Simulation summary

1. monoclinic ordered HfS1.25Te0.75 (#6), neutral vacant hafnium site (Vac_Hf) (site 4 of 4), 24-atom supercell: rVV10 (remark: doubtful: the average over energy may be far from the value at the Fermi level itself, and can even change the other way) density of states N(E) averaged over approximately EF ± 0.4 eV 0.124 states/eV per atom
2. MoPd6Al (P4/mmm), neutral Pd vacancy (next to 4 Al and 8 Pd), 32-atom cell: GGA-PBEsol density of states N(E) averaged over approximately EF ± 0.4 eV 0.715 states/eV per atom, spin polarization ratio near the Fermi energy 11.20 %, net spin magnetisation per cell 2.11 μ_B, maximum atom-resolved spin moment 0.387 μ_B
3. ZrMo3S7Cl (P1), middle pair: optB88-vdW density of states N(E) averaged over approximately EF ± 0.4 eV 0.194 states/eV per atom
4. monoclinic La4PdSeO2 (#10): GGA-PBEsol density of states N(E) averaged over approximately EF ± 0.4 eV 0.561 states/eV per atom
5. Y6ZnTe3S2 (C2/m), neutral Te-on-Y antisite (site 2 of 2), 36-atom cell: HSE density of states N(E) averaged over approximately EF ± 0.4 eV 0.296 states/eV per atom
6. Mg5Sb (Cmmm), Mn substituting for Mg (site 2 of 3), 1 in 30: HSE density of states N(E) averaged over approximately EF ± 0.4 eV 0.348 states/eV per atom, spin polarization ratio near the Fermi energy -0.75 %, net spin magnetisation per cell 4.176 μ_B, maximum atom-resolved spin moment 4.527 μ_B
7. Hf4B3C (Pm-3m): GGA-PBEsol density of states N(E) averaged over approximately EF ± 0.4 eV 0.442 states/eV per atom
8. monoclinic Pd3Te2Se2 (#8): HISS density of states N(E) averaged over approximately EF ± 0.4 eV 0.349 states/eV per atom, ΔH_mix relative to Pd3Te4 (C2/m) and Pd3Se4 (C2/m) 6.728 meV/atom
9. ZnNbF6 (P312), neutral Nb interstitial, 24-atom cell: HSE (remark: doubtful: the run may have ended in a false, metastable or unconverged electronic or spin state) density of states N(E) averaged over approximately EF ± 0.4 eV 0.268 states/eV per atom
10. hexagonal Nb2Mn3Pt (#194): GGA-PBEsol density of states N(E) averaged over approximately EF ± 0.4 eV 1.006 states/eV per atom
11. monoclinic Au4Ag7Sb (#12), neutral nitrogen in an interstitial position (N_i), 36-atom supercell: GGA-PBEsol density of states N(E) averaged over approximately EF ± 0.4 eV 0.270 states/eV per atom
12. orthorhombic FeNi3Ga12 (#38): GGA-PBEsol density of states N(E) averaged over approximately EF ± 0.4 eV 0.367 states/eV per atom, ΔH_mix relative to NiGa3 (P42/mnm) and FeGa3 (P42/mnm) -7.412 meV/atom
13. monoclinic Hf2ZrVSe8 (#10), niobium at the hafnium position (Nb_Hf) (site 1 of 2), 1/4 substitution: GGA-PBEsol density of states N(E) averaged over approximately EF ± 0.4 eV 0.300 states/eV per atom, spin polarization ratio near the Fermi energy 56.79 %, net spin magnetisation per cell 2.971 μ_B, maximum atom-resolved spin moment 1.876 μ_B
14. cubic PaO2 (#225), niobium at the protactinium position (Nb_Pa), 1/8 substitution: GGA-PBEsol density of states N(E) averaged over approximately EF ± 0.4 eV 1.077 states/eV per atom
15. monoclinic Hf3NiSi3 (#12), iron at the nickel position (Fe_Ni), 1/6 substitution: r²SCAN density of states N(E) averaged over approximately EF ± 0.4 eV 0.426 states/eV per atom
16. AgSn5 (Fmmm), neutral Ag-on-Sn antisite (site 2 of 3), 24-atom cell: HISS density of states N(E) averaged over approximately EF ± 0.4 eV 0.384 states/eV per atom
17. rhombohedral Nb2VWC3 (#160): N12 density of states N(E) averaged over approximately EF ± 0.4 eV 0.429 states/eV per atom
18. YbBi2O4I (P4/mmm), neutral Bi-on-I antisite, 32-atom cell: GGA-PBEsol density of states N(E) averaged over approximately EF ± 0.4 eV 2.073 states/eV per atom
19. cubic VCrFeSi (#216), neutral antisite vanadium on the iron sublattice, 32-atom supercell: MS-B86bl density of states N(E) averaged over approximately EF ± 0.4 eV 0.668 states/eV per atom, spin polarization ratio near the Fermi energy -50.90 %, maximum atom-resolved spin moment 0.724 μ_B
20. trigonal TaMoC2 (#164): rMS-RPBEl density of states N(E) averaged over approximately EF ± 0.4 eV 0.574 states/eV per atom
21. monoclinic Sc4CuTe (#11), sulfur at the tellurium position (S_Te), 1/4 substitution: HSE density of states N(E) averaged over approximately EF ± 0.4 eV 0.657 states/eV per atom
22. Ba2AgZn4Al3 (P-4m2), Li substituting for Ag, 1 in 4: r²SCAN density of states N(E) averaged over approximately EF ± 0.4 eV 0.470 states/eV per atom
23. rhombohedral Mg4YCu2 (#166): HSE density of states N(E) averaged over approximately EF ± 0.4 eV 0.309 states/eV per atom
24. V3Pd2 (I4/mmm), Ta substituting for V (13-fold site), 1 in 15: GGA-PBEsol density of states N(E) averaged over approximately EF ± 0.4 eV 0.885 states/eV per atom
25. cubic UIr2 (#227): r²SCAN density of states N(E) averaged over approximately EF ± 0.4 eV 1.198 states/eV per atom, spin polarization ratio near the Fermi energy 32.98 %, maximum atom-resolved spin moment 1.924 μ_B
26. orthorhombic ordered Hf1.5Zr0.5Co (#26), rhodium at the cobalt position (Rh_Co) (next to 5 Hf and 2 Zr), 1/8 substitution: GGA-PBEsol density of states N(E) averaged over approximately EF ± 0.4 eV 0.767 states/eV per atom
27. monoclinic La3IrPt (#12), copper at the platinum position (Cu_Pt), 1/6 substitution: GGA-PBEsol density of states N(E) averaged over approximately EF ± 0.4 eV 0.793 states/eV per atom
28. PdCr2Te4 (I41/amd), neutral Pd-on-Te antisite, 28-atom cell: GGA-PBEsol density of states N(E) averaged over approximately EF ± 0.4 eV 0.621 states/eV per atom, spin polarization ratio near the Fermi energy 21.62 %, net spin magnetisation per cell 21.62 μ_B, maximum atom-resolved spin moment 2.918 μ_B
29. FeSi-type PdAl, magnesium at the aluminum position (Mg_Al), 1/16 substitution: HSE density of states N(E) averaged over approximately EF ± 0.4 eV 0.258 states/eV per atom
30. monoclinic ordered In0.75Ga0.25Sb (#5), neutral antimony self-interstitial (Sb_i), 24-atom supercell: r²SCAN (remark: doubtful: a label or description may not fit the structure that was computed) density of states N(E) averaged over approximately EF ± 0.4 eV 0.397 states/eV per atom
31. orthorhombic Li3Ag2Cu (#38): TASK density of states N(E) averaged over approximately EF ± 0.4 eV 0.272 states/eV per atom
32. NbRuGe (P-6m2), neutral Ru-on-Nb antisite, 36-atom cell: GGA-PBEsol density of states N(E) averaged over approximately EF ± 0.4 eV 0.532 states/eV per atom